{"formula": "β-silicon carbide", "case": "In-on-Si substitution, net charge -1 e", "xc": "r2SCAN", "In self-force constant (same in all directions) [eV/Å²]": 20.6}